Simulation summary

r2SCAN predicts that layered hexagonal Al0.67Sc0.33N alloyed with La (16.7% of the cation sublattice), flat layers imposed (film constrained in plane to the (0001) net of the wurtzite phase, equibiaxial strain +1%, alloy modeled by one Al24Sc16La8N48 SQS) (remark: not checked against measurements) has a lattice parameter a of 3.457 angstrom and a c-axis length of 4.809 angstrom. LDA predicts that polar orthorhombic (Pca21) ZrO2 with Ti on 12.5% of the cation sites ((111) film at +2% biaxial strain, one quasi-random Zr28Ti4O64 cell) (remark: not checked against measurements) has a lattice parameter a of 5.254 angstrom, a unit-cell parameter b of 4.999 angstrom and a c-axis length of 5.030 angstrom.